silver magnesium indium sulfide AgMg₂InS₄ (#31)
functional: r2SCAN
volume: 24 Å³/atom